First-principles data

[PET-MAD-S 1.6 (machine-learned potential)] NaCaLaI6 [P312]: shear modulus (Hill average) = 9.02 GPa, Young's modulus (Hill average) = 23.32 GPa, elastic constant C11 = 29.19 GPa, elastic constant C12 = 13.85 GPa, elastic constant C13 = 13.86 GPa, elastic constant C33 = 27.41 GPa
[PET-OMat-S+D3(BJ) (machine-learned potential)] ordered CsCl0.5Br0.5 [R-3m]: shear modulus (Hill average) = 5.64 GPa, Young's modulus (Hill average) = 14.71 GPa, elastic constant C11 = 19.93 GPa, elastic constant C12 = 7.05 GPa, elastic constant C13 = 10.51 GPa, elastic constant C33 = 16.21 GPa